wurtzite MgTe by PBEsol → calculated smallest direct gap 2.388 eV; vs measured: band gap 3.49 eV (β, wurtzite, direct)
ordered MoS1.5Se0.5, ultrathin sheet, -2.4% in-plane biaxial strain by GFN1-xTB (tight binding) → calculated smallest direct gap 1.708 eV
ordered In0.5GaAl0.5O3 in Cm, #8, biaxially strained by +1.5% in the (100) plane by PBE → calculated smallest direct gap 2.080 eV
HfPbLi2Se4 in Pmm2, #25 by PBEsol → calculated smallest direct gap 0.589 eV